Computed values

## ordered InTe0.5Se0.5, 2D sheet
DFT (PBEsol) results
remark: doubtful: it includes the strain energy of another functional's geometry
ΔE_mix vs. isostructural 2D InSe and 2D InTe: 2.462 meV atom⁻¹